Computed values

substitution step from [SbF<sub>2</sub>(OH)(H<sub>2</sub>O)<sub>2</sub>] + HF to [SbF<sub>3</sub>(H<sub>2</sub>O)<sub>2</sub>] + H<sub>2</sub>O in water / ωB97M-V/C-PCM//B3LYP-D4 with no outer waters (remark: not checked against measurements, and ωB97M-V/SMD's mean absolute error on binding constants is 8.1 log units) / log10 of the equilibrium constant at 25 °C 5.4